According to rev-vdW-DF2, the formation of H* and I* from HI* on Si-terminated tetragonal WSi2(112) precovered with 14.5 × 10¹⁴ F atoms/cm² (1.24 nm² cell) (remark: the layer has a lower arrangement that the search missed; the surface itself rearranges; counts from the reactant's rearranged layer; the top may be too high, as its layer is in a higher form than the reactant's; may include a further rebuilding of the surface) has a r(I···H) of the scissile bond in the transition structure of 2.04 Å, a transition-state imaginary-mode wavenumber with immobile slab atoms, sign dropped of 743 cm⁻¹, a Q_ads^TS (Bader, net) of -0.36 e and a ZPE correction to Ea,fwd of -0.03 eV.